According to HSE06, the fluorine-on-oxygen substitutional defect in amorphous indium-gallium-zinc oxide (In:Ga:Zn molar ratio of 2:1:3) (O site, originally CN = 4 with r(O–Zn) = 1.94, 1.97 Å and r(O–In) = 2.12, 2.27 Å, E_C − E_F = 0, w.r.t. ½F2 and ½O2) (remark: a learned potential made the glass; not checked against measurements; one site in one model) has a defect formation energy, q = +1 of -0.93 eV.